Computed values

At the SevenNet-0+D3(BJ) (machine-learned potential) level, LaY2NbO7 (space group Cmcm) shows a shear modulus (VRH average) of 73.16 GPa, a VRH-averaged elastic modulus E of 185.8 GPa and a highest Γ-point phonon frequency of the simulation cell of 798.7 cm-1. According to PBE+D3(BJ), a neutral Cd vacancy in BaCdPF (space group P4/nmm) (32-atom cell, from the pure elements) (remark: doubtful: it includes the strain energy of another functional's geometry) has an E_f of 2.22 eV. According to DFT (PBE), Ge incorporated on the Sb sublattice (GeSb) in ordered AlP0.5As0.25Sb0.25 (space group R3m) (1 of 4 replaced) has an a-axis length of 4.016 Å, a c-axis lattice parameter of 39.98 Å, an average distance from the dopant site to its 4 nearest neighbors of 2.456 Å and a volumetric strain based on volume per atom of -1.755 %. At the DFT (PBEsol) level, a (010)-oriented Ge3STe2 surface (space group Cm) (8.1 Å thick film) shows a calculated lowest direct band-gap energy E_dir of 0.789 eV. At the DFT (r2SCAN) level, a (001)-oriented wolframite InTaO4 surface (space group P2/c) (10.3 Å thick film) shows a surface energy per unit area of 1.53 J/m^2. According to DFT (PBE), the (110) surface of InSn (space group P4/mmm) (7.0 Å film) has a mean nearest-neighbour distance of 3.154 Å, a slab thickness d between the centres of the outermost atoms of 4.603 Å and a shortest interatomic contact of 3.084 Å. At the PBE+D3(BJ) level, a 2D form of CdBiO2Cl (space group P21/m) (1 monolayer) shows a ΔEf of -1.11 eV/atom. According to PBE+D3(BJ), neutral interstitial P (P_i) in AlBNP (space group R3m) (cell size N_atoms = 28) (remark: doubtful: the moment doesn't fit the electron count, so bands are partly filled on this k-mesh) has a total spin magnetic moment of the cell of 0.759 μ_B and a largest atomic spin magnetic moment of 0.141 μ_B.